Simulation summary

formula  space group  system  theory  nearest-neighbour Pd–O distance, charge state -1 [angstrom]  distance of the Pd atom from the lattice site, charge -1 [angstrom]
cubic strontium titanium oxide  Pm-3m  Pd on the Sr site  r2SCAN  2.25  0.50